First-principles data

We ran optB88-vdW//rev-vdW-DF2 on the reaction MoCp2Cl2* → Mo(cyclo[CCHCHCHCH])CpCl2* + H* on Mo(110) (remark: this method puts whole depositions too far uphill) and found that its reaction energy E_rxn, non-interacting separate adsorbates is -3.72 eV.